Calculated properties

Q: What does HSE06 on r²SCAN geometries give for a Ga atom (bonded to 4 O; 3.48 Å from the defect) at an O vacancy (charge 0; the missing O was bonded to 3 In and 1 Ga; nearest metals In at 1.7 Å, In at 2.2 Å, Ga at 2.2 Å, In at 2.3 Å and Ga at 3.5 Å) in non-crystalline InGaZnO4 (remark: such values missed their lab check; a learned potential made the glass; it may ionize in a larger cell)?
A: The ⁷¹Ga QCC (C_Q) is 24.4 MHz.